Within r2SCAN with a full core hole, an O atom (neighbours Ga at 1.97 Å (which has 6 O), In at 2.06 Å (5 O), In at 2.22 Å (6 O), Ga at 2.30 Å (5 O); 2.05 Å from the defect) at an O vacancy (charge +2; the missing O was bonded to 2 In and 1 Ga; nearest metals In at 2.2 Å, In at 2.2 Å, Ga at 2.9 Å, In at 3.1 Å and Ga at 3.2 Å) in amorphous In-Ga oxide (In:Ga = 2:1) (1 eV broadening, energy scale calibrated to ZnO's measured peak) (remark: not checked against measurements; a learned potential made the glass) is found to have an O K-edge absorption cross section at the 1st of 3 peaks of 0.93 Mb, a peak absorption cross section at the oxygen K edge (2nd peak out of 3) of 0.63 Mb and an absolute height of the 3rd of 3 oxygen K-edge absorption peaks of 0.73 Mb.
An O atom (of a hydroxyl; neighbours Zn at 2.04 Å (which has 4 O), In at 2.25 Å (6 O), In at 2.37 Å (6 O); H at 0.969 Å; 0.97 Å from the defect) at interstitial H (charge +1; as a hydroxyl; nearest metals Zn at 2.3 Å, Zn at 2.3 Å, In at 2.5 Å, In at 2.6 Å and In at 2.7 Å) in amorphous In-Zn-O with In:Zn = 5:1 (broadening = 1 eV, energy calibrated to expt. ZnO peak) was studied in r2SCAN with half a core hole (remark: not checked against measurements; a learned potential made the glass), where its O K-edge absorption cross section at the 1st of 3 peaks equals 1.25 Mb, its peak absorption cross section at the oxygen K edge (2nd peak out of 3) equals 1.33 Mb and its absolute height of the 3rd of 3 oxygen K-edge absorption peaks equals 0.46 Mb.
An O atom (of a hydroxyl; neighbours Zn at 2.11 Å (which has 4 O), In at 2.28 Å (6 O), In at 2.37 Å (6 O); H at 0.975 Å; 0.97 Å from the defect) at interstitial H (charge +1; as a hydroxyl; nearest metals Zn at 2.5 Å, Zn at 2.5 Å, In at 2.8 Å, In at 2.8 Å and Ga at 2.9 Å) in InGaZnO4 (amorphous, low density, 5.24 g/cm³) (broadening = 1 eV, energy calibrated to expt. ZnO peak) was studied in r2SCAN with half a core hole (remark: not checked against measurements; a learned potential made the glass; includes a lasting rearrangement of the glass), where its O K-edge absorption cross section at the 1st of 2 peaks equals 1.08 Mb and its peak absorption cross section at the oxygen K edge (2nd peak out of 2) equals 1.45 Mb.